Computed values

At the r²SCAN+rVV10 level, germanium disulfide (GeS2) (Pbam, #55) shows a net spin moment of 0.0 μ_B/atom.